Relaxed structures from a DFT study of Zn on Al's site near the interface of amorphous Al2O3 on amorphous InGaZnO4

They can include metastable forms and reference structures, such as a clean host or a free molecule. Learned potentials proposed many of the starting structures, and made any amorphous part.

A periodic cell (Al51Ga20In20O158Zn21, charge +2, net moment 1 μB), relaxed in r2SCAN:
270
Lattice="11 0 0 0 11 0 0 0 25.6374" pbc="T T T"
Ga 8.284 3.72 0.1
O 7.591 9.453 0.209
O 0.301 9.887 0.215
In 2.612 3.966 0.484
Zn 3.538 0.553 0.712
O 5.739 7.171 0.661
Zn 6.861 0.138 0.756
In 9.432 9.082 1.039
Ga 5.707 5.288 1.088
In 3.621 7.528 1.08
O 1.432 7.714 1.135
O 5.811 3.212 1.166
O 9 5.207 1.165
In 0.021 6.14 1.232
O 3.857 5.394 1.322
Zn 0.113 2.87 1.606
O 9.155 3.011 1.618
O 3.352 9.813 1.604
O 0.275 0.955 1.684
O 3.013 2.215 1.661
Zn 1.476 9.635 1.826
O 0.949 4.463 2.22
O 5.766 0.284 2.386
O 8.762 10.594 2.438
O 9.642 7.506 2.522
Ga 5.83 2.125 2.584
O 6.409 5.546 2.87
Zn 8.43 5.843 3.038
Ga 10.338 0.27 3.097
O 4.313 7.704 3.096
Ga 2.856 2.048 3.471
O 0.389 9.718 3.473
In 4.256 9.887 3.513
Zn 8.909 2.901 3.573
O 7.256 2.044 3.726
O 1.047 6.717 3.681
O 4.622 2.682 3.9
Zn 4.992 4.708 3.981
Ga 1.348 4.881 4.003
Ga 10.727 7.972 3.969
In 7.358 10.919 4.136
O 2.883 0.371 4.156
O 9.377 4.583 4.292
Zn 2.869 7.13 4.258
In 6.022 7.336 4.316
O 1.654 3.023 4.421
O 10.132 1.482 4.463
O 6.006 9.4 4.509
O 3.213 5.206 4.578
O 7.926 6.901 4.993
Zn 1.581 10.197 5.029
O 2.94 8.844 5.116
O 6.173 4.229 5.531
O 8.773 10.084 5.458
Ga 5.649 2.448 5.561
Zn 0.133 2.991 5.695
O 10.642 8.14 5.762
O 6.569 0.938 5.922
O 0.853 4.95 5.918
In 8.278 4.999 5.991
O 5.042 6.834 6.139
In 2.783 4.099 6.418
In 9.754 0.58 6.467
O 4.09 2.361 6.617
In 8.661 8.264 6.594
O 0.82 10.793 6.719
Zn 0.276 6.571 6.76
In 3.865 8.32 6.929
O 9.688 2.666 7.002
Zn 2.688 0.957 7.116
O 1.474 2.586 7.233
O 4.122 10.425 7.301
Zn 5.63 5.416 7.385
O 9.387 6.325 7.397
O 1.737 7.728 7.593
In 6.323 10.842 7.645
O 7.396 4.454 7.804
O 7.025 8.836 7.786
Ga 0.804 9.336 7.891
O 8.405 0.444 8.108
O 3.976 4.535 8.084
In 8.041 2.57 8.5
Ga 4.366 2.728 8.599
O 10.095 9.081 8.591
O 6.034 1.903 8.651
In 0.186 3.063 8.807
Zn 8.494 5.548 9.031
O 4.178 8.348 9.047
O 3.296 1.185 9.127
Ga 3.858 10.248 9.21
O 5.933 6.141 9.262
O 1.936 9.804 9.343
O 10.924 1.134 9.548
O 9.396 3.83 9.632
Zn 2.266 7.661 9.565
In 6.303 8.179 9.655
O 5.685 10.407 9.789
In 9.328 10.927 9.944
Zn 1.628 0.557 10.129
O 1.637 3.861 10.104
Ga 9.99 7.923 10.104
O 8.321 7.095 10.226
Ga 4.704 5.302 10.321
O 0.507 6.964 10.305
O 4.487 3.447 10.422
Zn 6.108 1.254 10.558
O 8.052 1.514 10.558
O 3.2 6.418 10.751
Ga 2.887 3.009 11.308
O 9.767 9.393 11.272
In 1.304 5.465 11.591
O 2.192 1.385 11.744
In 9.195 2.862 11.681
O 3.372 9.366 11.818
O 5.896 8.514 11.936
O 0.159 3.592 11.951
O 5.458 5.944 11.994
Zn 7.569 6.287 11.974
Ga 4.242 7.537 11.952
O 5.146 1.24 12.203
O 8.22 4.553 12.415
Zn 4.986 10.34 12.379
O 2.815 4.267 12.625
O 10.114 1.158 12.746
Ga 0.927 1.234 13.049
Ga 9.787 8.932 13.062
O 8.291 7.766 13.19
Ga 2.288 9.124 13.318
Zn 4.375 4.969 13.432
O 0.323 5.741 13.405
O 0.55 8.314 13.397
O 3.281 7.337 13.48
Ga 5.867 2.051 13.65
O 7.717 2.168 13.638
Ga 6.683 8.448 13.758
O 1.521 10.753 13.927
O 5.862 3.856 13.984
Zn 10.972 4.041 14.002
Al 7.722 4.058 14.046
O 6.232 10.206 14.046
O 0.987 2.492 14.395
O 9.485 9.948 14.545
Al 0.599 6.966 14.572
In 9.177 1.063 14.69
O 9.307 3.709 14.908
O 7.463 5.606 15.01
O 3.084 9.214 15.102
O 5.737 7.63 15.213
Al 3.641 7.5 15.308
O 5.303 1.463 15.355
O 4.149 5.701 15.364
O 1.949 6.702 15.623
O 10.198 7.231 15.585
Al 1.931 10.431 15.668
Al 6.153 10.935 15.654
O 3.078 3.398 15.846
Al 5.849 5.708 15.839
Al 9.833 8.98 16.007
Al 2.489 5.055 16.102
Al 8.635 6.488 16.057
O 7.803 0.303 16.203
O 10.558 1.855 16.229
Al 1.457 2.526 16.155
O 2.266 0.986 16.333
O 0.69 4.232 16.341
O 8.2 8.264 16.347
Al 4.611 2.755 16.426
O 0.445 9.681 16.396
Al 9.819 3.559 16.668
O 5.771 4.093 16.767
O 5.522 9.763 16.798
Al 6.531 8.245 16.926
O 8.918 5.121 17.193
O 8.096 2.757 17.253
O 3.943 7.667 17.276
O 6.666 6.417 17.356
Al 7.301 4.27 17.626
O 2.719 10.143 17.721
Al 7.911 1.109 17.779
O 4.3 1.917 17.936
O 2.584 5.224 17.864
Al 4.193 9.305 17.858
O 1.525 2.517 18.118
Al 0.973 9.564 18.112
Al 2.646 1.01 18.179
Al 2.767 6.879 18.362
O 10.29 3.435 18.508
Al 1.145 4.313 18.521
O 1.379 7.914 18.542
O 10.206 9.066 18.603
O 6.501 0.517 18.668
O 9.374 0.785 18.728
O 6.775 8.514 18.711
O 0.88 0.185 18.908
Al 10.922 1.79 18.861
O 0.094 5.709 18.855
Al 7.221 6.793 19.132
Al 9.451 5.012 19.238
O 7.471 4.715 19.328
Al 10.704 7.401 19.268
O 8.95 6.805 19.354
Al 5.119 1.486 19.476
O 4.583 9.338 19.644
Al 9.507 10.276 19.673
Al 6.409 9.963 19.805
O 3.382 0.839 19.91
O 3.492 6.749 19.965
O 1.879 4.247 20.3
O 5.978 6.393 20.345
O 5.974 2.811 20.426
O 8.018 10.182 20.529
O 0.46 1.882 20.577
Al 0.992 0.15 20.794
Al 6.165 4.63 20.766
Al 4.877 7.757 20.755
O 5.626 0.351 20.929
O 2.074 9.717 20.862
O 9.791 4.641 20.958
Al 2.968 5.455 21.037
O 0.15 7.431 20.982
Al 3.765 10.409 20.986
O 10.447 10.35 21.122
Al 1.35 3.036 21.484
O 6.232 8.778 21.478
O 4.394 4.555 21.63
Al 6.582 1.711 21.758
Al 0.095 5.755 21.815
Al 1.684 8.127 21.773
O 3.656 8.283 22.007
Al 7.637 9.577 22.14
O 1.883 6.273 22.159
O 8.246 2.284 22.255
O 7.194 4.816 22.287
Al 8.871 4.128 22.396
O 2.716 2.42 22.489
O 1.031 0.373 22.606
O 0.527 4.017 22.653
O 3.897 10.921 22.786
Al 4.157 3.346 22.905
Al 10.628 10.168 22.897
O 9.081 9.031 23.004
O 7.114 0.087 23.113
O 5.615 2.342 23.133
O 9.843 5.961 23.067
Al 2.494 0.839 23.338
O 0.766 8.77 23.284
O 5.06 6.452 23.586
Al 4.174 7.918 23.631
Al 6.599 5.745 23.681
Al 8.468 1.339 23.774
Al 9.322 7.431 23.779
Al 5.383 10.83 23.754
O 9.949 0.433 24.173
O 9.319 3.665 24.162
O 7.621 7.117 24.212
O 5.404 9.121 24.244
Al 0.095 3.953 24.323
O 4.07 3.455 24.673
O 2.867 8.047 24.772
O 2.155 0.554 25.001
Al 5.7 2.615 25.037
Al 1.076 8.354 25.018
O 6.685 4.599 25.082
O 7.53 1.94 25.195
Al 6.586 8.187 25.185
O 5.216 0.788 25.259
O 0.529 2.552 25.299
O 1.007 5.13 25.259
O 10.275 7.613 25.279
Al 0.409 0.726 25.453

A periodic cell (Al51Ga20In20O158Zn21, charge +1), relaxed in r2SCAN:
270
Lattice="11 0 0 0 11 0 0 0 25.6374" pbc="T T T"
Ga 8.302 3.753 0.332
O 7.594 9.492 0.269
O 0.295 9.936 0.273
In 2.587 3.974 0.508
Zn 6.931 0.26 0.673
Zn 3.557 0.566 0.698
O 5.73 7.19 0.671
Ga 5.715 5.312 1.101
O 8.995 5.328 1.098
In 3.607 7.531 1.091
O 1.415 7.733 1.149
In 9.434 9.112 1.106
O 5.88 3.241 1.196
In 10.968 6.159 1.172
O 3.86 5.402 1.342
O 3.098 2.232 1.647
O 9.079 2.668 1.64
O 3.385 9.823 1.598
Zn 10.986 2.91 1.654
O 0.425 0.993 1.779
Zn 1.509 9.661 1.849
O 0.94 4.483 2.197
O 5.865 0.304 2.362
Ga 5.861 2.128 2.595
O 9.678 7.538 2.569
O 8.858 10.59 2.563
O 6.443 5.569 2.891
Zn 8.493 5.797 2.957
O 4.379 7.725 3.09
Ga 10.428 0.325 3.159
Ga 2.893 2.054 3.443
Zn 8.896 2.871 3.548
O 0.457 9.736 3.51
In 4.372 9.908 3.468
O 1.124 6.745 3.713
O 7.196 2.098 3.874
O 4.646 2.716 3.895
Zn 5.044 4.717 4
Ga 1.386 4.899 3.964
Ga 10.794 7.989 3.983
O 2.996 0.385 4.142
In 7.473 10.942 4.221
O 9.374 4.558 4.284
Zn 2.944 7.154 4.264
In 6.109 7.348 4.305
O 1.701 3.03 4.404
O 6.11 9.409 4.483
O 10.155 1.488 4.567
O 3.255 5.221 4.564
Zn 1.697 10.206 4.987
O 7.981 6.925 5.078
O 3.053 8.864 5.122
Ga 5.74 2.424 5.508
O 6.198 4.235 5.591
O 8.841 10.14 5.629
Zn 0.126 2.997 5.659
O 10.722 8.146 5.785
O 0.865 4.928 5.871
O 6.6 0.904 5.983
In 8.323 5.01 5.999
O 5.109 6.83 6.124
In 2.816 4.08 6.346
O 4.123 2.341 6.563
In 9.888 0.577 6.682
Zn 0.335 6.542 6.727
In 8.744 8.275 6.652
O 0.967 10.774 6.694
In 3.954 8.312 6.927
Zn 2.722 0.941 7.079
O 9.723 2.711 7.074
O 1.519 2.629 7.24
O 4.189 10.406 7.343
Zn 5.671 5.394 7.358
O 9.474 6.288 7.425
O 1.835 7.663 7.56
In 6.395 10.822 7.7
O 7.468 4.462 7.85
O 7.056 8.81 7.83
Ga 0.87 9.262 7.795
O 3.987 4.531 8.055
O 8.434 0.44 8.255
In 8.05 2.573 8.511
Ga 4.38 2.713 8.494
O 10.157 9.008 8.464
O 6.032 1.897 8.615
In 0.232 3.087 8.807
Zn 8.592 5.533 9.047
O 10.969 1.022 9.111
O 3.298 1.206 9.115
O 4.21 8.303 9.078
Ga 3.867 10.215 9.22
O 5.944 6.121 9.255
O 1.964 9.752 9.301
Zn 2.316 7.629 9.53
In 6.33 8.152 9.669
O 9.485 3.823 9.777
O 5.657 10.397 9.858
Zn 1.574 0.526 9.986
Ga 9.995 7.981 10.015
In 9.416 0.164 10.172
O 8.363 7.08 10.238
Ga 4.708 5.26 10.265
O 0.516 7.006 10.252
O 4.486 3.409 10.363
O 1.476 3.812 10.384
Zn 6.004 1.297 10.517
O 7.919 1.636 10.55
O 3.184 6.323 10.769
Ga 2.905 2.866 11.173
O 9.758 9.408 11.223
O 2.181 1.264 11.637
In 1.234 5.573 11.575
In 9.035 2.878 11.745
O 3.384 9.299 11.789
Ga 4.261 7.489 11.929
O 10.298 1.219 11.974
O 5.475 5.886 11.968
Zn 7.636 6.322 11.995
O 5.912 8.462 11.959
O 5.165 1.208 12.224
Zn 5.002 10.304 12.316
O 8.277 4.595 12.518
O 3.239 3.684 12.83
Ga 0.905 1.097 12.929
Ga 9.784 8.952 13.012
O 2.014 4.418 13.199
O 10.921 5.656 13.25
O 8.291 7.811 13.205
O 0.518 8.212 13.293
Ga 2.275 9.035 13.274
O 3.277 7.28 13.433
Zn 4.575 4.944 13.46
O 7.885 2.041 13.563
Ga 5.998 1.94 13.651
Ga 6.668 8.453 13.793
O 1.472 10.644 13.854
O 5.992 3.741 13.997
Al 7.756 4.065 14.135
O 6.227 10.208 14.072
Zn 10.985 4.015 14.17
O 0.448 2.14 14.342
Al 0.459 6.841 14.439
O 9.543 10.065 14.46
In 9.339 1.212 14.94
O 7.45 5.622 15.035
O 9.209 3.561 15.058
O 3.026 9.143 15.065
O 5.727 7.614 15.228
O 4.14 5.656 15.318
Al 3.552 7.429 15.275
O 5.354 1.463 15.363
O 1.857 6.598 15.454
O 10.138 7.235 15.522
Al 1.899 10.377 15.639
Al 6.179 10.931 15.694
O 3.002 3.32 15.771
Al 5.824 5.751 15.88
Al 9.807 9.006 15.903
Al 2.389 4.967 16.005
Al 1.296 2.447 16.102
O 0.613 4.188 16.101
Al 8.597 6.512 16.104
O 7.83 0.322 16.25
O 2.18 0.956 16.265
O 8.184 8.318 16.32
Al 4.566 2.759 16.387
O 0.395 9.665 16.373
O 10.512 1.845 16.685
Al 9.753 3.543 16.806
O 5.727 4.124 16.776
O 5.49 9.743 16.795
Al 6.531 8.268 16.949
O 8.891 5.139 17.227
O 3.859 7.625 17.232
O 8.031 2.778 17.394
O 6.679 6.442 17.368
O 2.686 10.137 17.649
Al 7.242 4.297 17.684
O 2.469 5.207 17.778
Al 4.137 9.268 17.834
Al 7.878 1.109 17.855
O 4.277 1.916 17.898
Al 2.605 1.034 18.136
O 1.538 2.572 18.07
Al 0.928 9.576 18.097
Al 2.697 6.839 18.348
O 1.357 7.934 18.537
O 10.308 3.523 18.581
O 6.442 0.492 18.659
Al 10.865 1.773 18.673
Al 1.149 4.293 18.657
O 6.752 8.517 18.724
O 10.2 9.096 18.666
O 0.871 0.203 18.847
O 9.298 0.794 18.836
O 0.117 5.748 18.92
Al 7.201 6.804 19.184
Al 9.454 5.06 19.272
Al 10.696 7.442 19.314
O 7.444 4.77 19.369
O 8.938 6.841 19.357
Al 5.088 1.502 19.469
O 4.521 9.317 19.621
Al 9.458 10.286 19.728
Al 6.353 9.958 19.823
O 3.33 0.869 19.868
O 3.438 6.718 19.944
O 1.89 4.237 20.348
O 5.925 6.399 20.358
O 0.45 1.915 20.47
O 5.972 2.796 20.451
O 7.961 10.17 20.554
Al 0.959 0.198 20.75
Al 6.134 4.629 20.812
Al 4.816 7.76 20.753
O 5.537 0.346 20.892
O 2.051 9.756 20.87
O 9.759 4.726 20.994
O 0.108 7.473 21.039
Al 3.742 10.468 20.959
Al 2.941 5.472 21.084
O 10.427 10.389 21.144
Al 1.306 2.999 21.494
O 6.171 8.778 21.472
O 4.377 4.578 21.652
Al 6.584 1.653 21.828
Al 1.654 8.177 21.809
Al 0.058 5.785 21.864
O 3.601 8.239 22.022
O 1.83 6.28 22.187
Al 7.567 9.605 22.176
O 8.252 2.342 22.266
O 7.177 4.866 22.319
Al 8.85 4.187 22.42
O 2.704 2.457 22.512
O 1.001 0.478 22.566
O 0.461 3.987 22.657
O 3.857 10.925 22.779
Al 4.145 3.378 22.937
Al 10.601 10.255 22.92
O 6.97 0.105 23.024
O 9.047 9.084 23.029
O 5.611 2.406 23.139
O 9.805 5.945 23.151
Al 2.471 0.862 23.332
O 0.761 8.865 23.308
O 5.024 6.443 23.618
Al 4.157 7.919 23.649
Al 6.58 5.772 23.733
Al 9.289 7.474 23.805
Al 5.339 10.837 23.762
Al 8.706 1.727 23.887
O 9.997 0.539 24.223
O 9.314 3.543 24.214
O 7.585 7.175 24.215
Al 0.1 3.955 24.348
O 5.38 9.13 24.27
O 4.071 3.494 24.704
O 2.844 8.072 24.783
O 2.152 0.56 24.996
Al 5.723 2.663 25.036
Al 1.06 8.415 25.041
O 6.705 4.613 25.111
O 5.198 0.827 25.244
O 7.507 1.96 25.197
O 1.011 5.165 25.229
Al 6.581 8.238 25.23
O 10.274 7.689 25.272
O 0.574 2.596 25.368
Al 0.448 0.767 25.537

A periodic cell (Al51Ga20In20O158Zn21, charge +1), relaxed in r2SCAN:
270
Lattice="11 0 0 0 11 0 0 0 25.6374" pbc="T T T"
O 7.566 9.482 0.242
O 0.274 9.921 0.244
Ga 8.294 3.759 0.315
In 2.569 3.967 0.487
Zn 6.942 0.257 0.689
Zn 3.536 0.564 0.69
O 5.704 7.181 0.653
Ga 5.691 5.302 1.083
O 8.967 5.336 1.097
In 3.582 7.522 1.077
O 1.393 7.726 1.145
In 9.409 9.099 1.061
O 5.844 3.237 1.18
In 10.947 6.153 1.176
O 3.836 5.394 1.326
O 3.077 2.232 1.644
O 9.084 2.675 1.612
Zn 10.991 2.911 1.636
O 3.342 9.826 1.592
O 0.405 0.986 1.74
Zn 1.466 9.655 1.838
O 0.926 4.49 2.197
O 5.828 0.301 2.373
O 9.64 7.558 2.55
O 8.784 10.62 2.466
Ga 5.803 2.138 2.584
O 6.409 5.565 2.87
Zn 8.461 5.822 2.953
Ga 10.356 0.33 3.079
O 4.331 7.716 3.074
Ga 2.851 2.075 3.441
Zn 8.851 2.91 3.505
O 0.391 9.757 3.49
In 4.292 9.91 3.468
O 1.049 6.75 3.722
O 7.165 2.115 3.831
O 4.605 2.728 3.896
Zn 4.997 4.731 3.988
Ga 1.345 4.91 3.979
Ga 10.73 8.013 3.981
In 7.367 10.943 4.131
O 2.94 0.413 4.151
Zn 2.876 7.162 4.23
O 9.369 4.569 4.273
In 6.065 7.344 4.265
O 1.654 3.049 4.394
O 10.117 1.508 4.481
O 6.019 9.409 4.506
O 3.216 5.24 4.576
O 7.954 6.925 5.004
Zn 1.62 10.251 4.983
O 2.977 8.894 5.053
Ga 5.716 2.459 5.51
O 8.757 10.088 5.474
O 6.182 4.266 5.554
Zn 0.127 3.019 5.668
O 10.657 8.177 5.786
O 0.856 4.955 5.908
O 6.604 0.941 5.957
In 8.289 5.022 5.97
O 5.122 6.853 6.121
In 9.773 0.591 6.436
In 2.804 4.109 6.391
O 4.139 2.386 6.593
In 8.671 8.262 6.59
Zn 0.303 6.583 6.738
O 0.852 10.835 6.677
In 3.949 8.369 6.828
Zn 2.731 0.992 7.053
O 9.731 2.683 7.051
O 1.5 2.602 7.213
O 4.181 10.463 7.244
Zn 5.657 5.418 7.383
O 9.414 6.324 7.406
O 1.819 7.774 7.462
In 6.373 10.833 7.656
O 7.451 4.444 7.806
Ga 0.853 9.344 7.794
O 7.115 8.844 7.881
O 8.435 0.469 8.082
O 4.002 4.551 8.067
In 8.048 2.562 8.512
Ga 4.378 2.745 8.572
O 10.153 9.15 8.558
O 6.043 1.923 8.688
In 0.172 3.04 8.778
O 4.27 8.371 8.944
Zn 8.499 5.546 9.043
O 3.312 1.2 9.086
Ga 3.897 10.272 9.134
O 6.035 6.105 9.309
O 1.996 9.821 9.263
Zn 2.413 7.723 9.405
O 10.941 1.135 9.577
In 6.332 8.149 9.711
O 9.38 3.756 9.775
O 5.684 10.401 9.792
In 9.365 10.885 9.879
O 0.644 7.039 10.018
Ga 10.118 7.977 10.047
Zn 1.66 0.545 10.091
O 1.482 3.846 10.169
O 8.509 7.079 10.263
O 4.431 3.444 10.431
Ga 4.804 5.277 10.383
Zn 6.055 1.222 10.562
O 8.012 1.37 10.557
O 3.282 6.468 10.623
Ga 2.805 3.049 11.273
In 1.456 5.605 11.325
O 9.907 9.418 11.28
O 2.17 1.404 11.712
In 9.021 2.721 11.734
O 3.381 9.3 11.847
O 5.919 8.45 11.928
Ga 4.255 7.47 11.988
O 5.288 5.852 12.097
Zn 8.525 6.264 12.096
O 5.106 1.185 12.213
O 10.609 5.902 12.272
Zn 4.992 10.278 12.395
O 8.226 4.455 12.483
O 2.611 4.334 12.592
O 10.192 1.337 12.771
Ga 1.017 1.189 13.106
Ga 9.861 9.032 13.092
O 8.409 7.831 13.247
Ga 2.287 9.031 13.334
Zn 4.248 4.888 13.464
O 3.208 7.265 13.469
O 0.534 8.214 13.452
O 7.681 2.085 13.578
Ga 5.832 1.994 13.653
O 10.793 5.654 13.698
Ga 6.706 8.357 13.727
O 1.506 10.656 13.923
O 5.814 3.801 14.027
O 6.239 10.121 14.043
Al 7.669 3.985 14.097
O 1.104 2.464 14.344
Zn 10.961 3.904 14.306
O 9.546 10.035 14.581
Al 0.481 6.975 14.713
In 9.241 1.164 14.817
O 9.187 3.454 15.026
O 7.5 5.566 15.01
O 3.081 9.145 15.106
O 5.718 7.554 15.175
Al 3.612 7.43 15.304
O 5.296 1.407 15.358
O 4.119 5.652 15.378
O 1.909 6.622 15.594
Al 6.165 10.882 15.64
Al 1.952 10.377 15.692
Al 5.846 5.654 15.787
O 10.153 7.253 15.787
O 3.075 3.359 15.866
Al 1.406 2.466 16.136
Al 2.451 4.987 16.127
Al 9.781 9.029 16.08
O 7.795 0.3 16.217
O 0.65 4.217 16.233
Al 8.552 6.494 16.177
O 2.267 0.951 16.319
O 8.122 8.317 16.305
Al 4.602 2.715 16.428
O 0.453 9.641 16.389
O 10.566 1.809 16.552
Al 9.746 3.455 16.793
O 5.763 4.07 16.761
O 5.481 9.721 16.769
Al 6.476 8.217 16.913
O 8.888 5.058 17.221
O 6.715 6.393 17.307
O 3.92 7.615 17.28
O 8.037 2.714 17.392
Al 7.256 4.236 17.676
O 2.712 10.108 17.691
Al 7.867 1.047 17.829
O 4.309 1.893 17.944
O 2.521 5.194 17.881
Al 4.175 9.263 17.862
O 1.552 2.535 18.099
Al 0.965 9.544 18.103
Al 2.636 1.009 18.17
Al 2.735 6.844 18.384
O 10.296 3.451 18.571
Al 1.13 4.27 18.63
O 1.361 7.901 18.554
O 10.175 9.057 18.573
O 6.449 0.44 18.671
Al 10.882 1.727 18.667
O 6.703 8.464 18.701
O 9.315 0.733 18.776
O 0.875 0.164 18.855
O 0.089 5.706 18.881
Al 9.438 5.014 19.236
Al 7.181 6.762 19.152
O 8.921 6.807 19.299
Al 10.683 7.396 19.267
O 7.428 4.732 19.355
Al 5.106 1.46 19.499
O 4.529 9.298 19.648
Al 9.466 10.238 19.692
Al 6.358 9.914 19.823
O 3.34 0.834 19.901
O 3.44 6.718 19.988
O 5.922 6.365 20.346
O 1.847 4.228 20.352
O 0.436 1.876 20.473
O 5.979 2.765 20.463
O 7.975 10.113 20.532
Al 0.957 0.165 20.747
Al 6.127 4.598 20.803
Al 4.826 7.731 20.775
O 5.559 0.311 20.911
O 2.04 9.723 20.859
O 9.739 4.706 20.967
O 0.092 7.442 20.999
Al 3.737 10.417 20.981
Al 2.924 5.442 21.085
O 10.428 10.338 21.115
Al 1.28 2.979 21.485
O 6.187 8.739 21.48
O 4.362 4.544 21.641
Al 6.588 1.63 21.835
Al 0.043 5.761 21.833
Al 1.639 8.148 21.789
O 3.6 8.259 22.022
O 1.814 6.267 22.181
Al 7.572 9.587 22.169
O 8.249 2.326 22.264
O 7.166 4.842 22.311
Al 8.844 4.174 22.406
O 2.677 2.438 22.506
O 0.99 0.436 22.56
O 0.429 3.968 22.644
O 3.852 10.916 22.785
Al 4.131 3.344 22.924
Al 10.591 10.223 22.902
O 6.981 0.085 23.031
O 9.047 9.065 23.024
O 5.596 2.371 23.14
O 9.787 5.925 23.124
Al 2.457 0.843 23.323
O 0.745 8.829 23.289
O 5.013 6.439 23.587
Al 4.141 7.915 23.645
Al 6.565 5.758 23.715
Al 9.277 7.449 23.789
Al 5.338 10.832 23.765
Al 8.692 1.713 23.887
O 9.986 0.527 24.207
O 9.298 3.536 24.212
O 7.572 7.159 24.202
Al 0.083 3.953 24.337
O 5.36 9.122 24.264
O 4.056 3.479 24.689
O 2.826 8.053 24.776
O 2.138 0.548 24.987
Al 5.708 2.647 25.031
Al 1.041 8.392 25.026
O 6.688 4.606 25.1
O 7.494 1.951 25.196
O 0.988 5.162 25.222
Al 6.561 8.223 25.211
O 5.191 0.813 25.255
O 0.572 2.592 25.347
O 10.26 7.665 25.256
Al 0.431 0.758 25.509
